Computed values

Task: estimate the DFT (r2SCAN) result for the (10-10) surface of Hf2TlC (P63/mmc) (ending in Tl (out of Hf2Tl) over 2 Hf (out of Hf2Tl) and 2 C).
Answer: half the trace of the surface stress tensor (tensile positive) 1.7 N/m

Q: What does r2SCAN+rVV10 with HSE06 band edges give for Se-site N in cristobalite-like germanium diselenide (#122) (remark: further charges may be stable)?
A: The zero-phonon transition energy for electron capture by the q = 0 defect is 1.82 eV, the lattice relaxation energy for electron capture by the 0 charge state is 0.38 eV, the ⟨ħω⟩ (e⁻ capture, initial q = 0) is 34 meV, the lower bound on the Huang–Rhys factor S for electron capture in charge state 0 is 11.2, the classical activation energy for non-radiative electron capture by a centre of charge 0 is 1.36 eV and the emission peak energy for radiative electron capture in charge state 0 is 1.44 eV.

Q: What does DFT (r2SCAN) give for hcp erbium(10-10) (Er-terminated, with Er beneath)?
A: The half the trace of the surface stress tensor (tensile positive) is 0.7 N/m.

Q: What does r2SCAN+rVV10 on a learned potential's paths give for diffusion of interstitial Br in tin(II) bromide (#62) (ion charge: -1, path: the easiest)?
A: The migration barrier is 0.11 eV.

Task: estimate the DFT (r2SCAN) result for diffusion of interstitial Mo in 4H-silicon carbide (q = +1, unpaired electrons: 1).
Answer: ΔEm for migration in the (0 0 1) plane 3.32 eV

Task: estimate the DFT (r2SCAN) result for Sr2Mg(BO3)2(20-1) (#12) (terminated by O (out of BO), with B (out of BO) and Sr beneath).
Answer: surface energy 1.17 J/m²

Task: estimate the DFT (r2SCAN) result for the (110) surface of ScTa4C4 (I4/m) (ending in half a plane of Sc over TaC).
Answer: half the trace of the surface stress tensor (tensile positive) 2.7 N/m

Q: What does hybrid DFT (HSE06) give for a C–Ge defect pair (C(O)–Ge(Ga)) in monoclinic gallium oxide (remark: the host may rearrange around C_O–Ge_Ga(+7); C_O–Ge_Ga(+7) may not be converged; C_O–Ge_Ga(+5) may not be converged; the host may rearrange around C_O–Ge_Ga(+5))?
A: The (+7/+5) CTL above the VBM is 0.90 eV and the (+7/+5) CTL below the CBM is 3.29 eV.

Q: What does r2SCAN+rVV10 give for CeSe2Cl2 (C2/m)?
A: The energy above the convex hull is 97 meV atom⁻¹, the E_coh per atom is 4.23 eV per atom and the mass density is 4.34 g cm⁻³.

Task: estimate the DFT (r2SCAN) result for CuZnF4(010) (#15) (terminated by 4 F, with Zn beneath, from the bulk band edges).
Answer: electron affinity χ 6.09 eV

Task: estimate the DFT (r2SCAN) result for Nb3Si2(201) (#127) (Si-terminated, with Nb beneath).
Answer: half the trace of the surface stress tensor (tensile positive) 2.0 N/m

Q: What does hybrid DFT (HSE06) give for P on the Ga site in ordered Ga0.75Al0.25P (#215)?
A: The (+2/+1) CTL above the VBM is 1.21 eV, the (+2/+1) CTL below the CBM is 1.09 eV, the (+1/0) CTL above the VBM is 1.33 eV, the (+1/0) CTL below the CBM is 0.97 eV, the (0/-1) CTL above the VBM is 2.10 eV and the (0/-1) CTL below the CBM is 0.20 eV.

Q: What does RPA+ on HSE06's orbitals give for diffusion of interstitial K in rock-salt magnesium oxide (q = +1) (remark: The lowest form's or the saddle's largest moves, in the smaller cell and then in HSE06, add up to over 0.8 Å, so HSE06's value is less sure; this method missed its lab check)?
A: The Em (3D) is 1.38 eV.

Q: What does r2SCAN with HSE06 band edges give for Cu-site Mn in chalcopyrite-type CuPN2?
A: The (+1/0) CTL above the VBM is 2.97 eV and the (+1/0) CTL below the CBM is 0.31 eV.

Q: What does DFT (r2SCAN) give for the (001) surface of WSb2O6 (P-1) (ending in 4 O over 4 Sb, from the bulk band edges)?
A: The electron affinity χ is 5.42 eV.

Q: What does r2SCAN+rVV10 with HSE06 band edges give for a vacancy on the Se sublattice in ordered CdTe0.5Se0.5 (#115) (optimal growth conditions for forming the defect) (remark: further charges may be stable)?
A: The formation energy (EF = Eg/2) is 1.20 eV.

Task: estimate the DFT (r2SCAN) result for the B–vacancy pair moving on the Sc sublattice in bixbyite scandium oxide (q = -3).
Answer: Em (3D) 2.70 eV and highest saddle-point energy for solute jumps 2.24 eV

Q: What does hybrid DFT (HSE06) give for Br on Se's site in GaSe (P-6m2) (site 2g at 0 0 0.35)?
A: The (+1/0) CTL above the VBM is 1.31 eV, the (+1/0) CTL below the CBM is 0.53 eV, the (0/-1) CTL above the VBM is 1.43 eV and the (0/-1) CTL below the CBM is 0.41 eV.

Q: What does r2SCAN with HSE06 band edges give for O-site F in silver selenite (#14) (at (0.31, 0.22, 0.81) on a 4e lattice site)?
A: The ZPL for capture of a valence-band hole (initial charge state 0) is 2.10 eV, the lattice relaxation energy for hole capture by the 0 charge state is 1.26 eV, the mean phonon energy Eph for capture of a hole by the 0 charge state is 17 meV, the lower limit of the Huang-Rhys parameter for hole capture at q = 0 is 74.9, the classical activation barrier to radiationless hole capture at a centre of charge 0 is 0.14 eV and the luminescence band maximum for radiative capture of a hole by the defect with charge 0 is 0.84 eV.

Q: What does r2SCAN+rVV10 give for cadmium formate dihydrate(100) (#14) (HO2-terminated, with C beneath, from the bulk band edges)?
A: The E_vac − E_VBM is 7.42 eV.

Q: What does DFT (r2SCAN) give for Sc6Pd7Al16(110) (#225) (Sc2Pd3Al8-terminated, with 2 Al beneath and, on the other side, terminated by 2 Al, with 2 Sc beneath)?
A: The γ_avg is 1.46 J/m² and the isotropic part of the mean tensile surface stress is 1.9 N/m.

Task: estimate the hybrid DFT (HSE06) result for a Zn–vacancy defect pair (Zn(Ga)–V(O)) in IGZO (#10) (atomically ordered alloy).
Answer: binding energy (positive means attraction) for Fermi energy at the valence band edge 0.38 eV, binding energy (positive means attraction) for Fermi energy at mid-gap 1.04 eV, binding energy (positive means attraction) for Fermi energy at the conduction band edge 0.23 eV and binding energy (positive means attraction) for neutral defects 2.50 eV

Q: What does hybrid DFT (HSE06) give for LT-zirconium molybdate(110) (O-terminated, with O, O and Mo beneath, from the bulk band edges)?
A: The electron affinity χ is 5.50 eV.

Task: estimate the r2SCAN with HSE06 band edges result for Zr-site Al in Zr2ON2 (#1) (Wyck. 1a, frac. coords. 0.79 0.32 0.04).
Answer: N_unpaired (q = 0) 1 and N_unpaired (q = -1) 0.00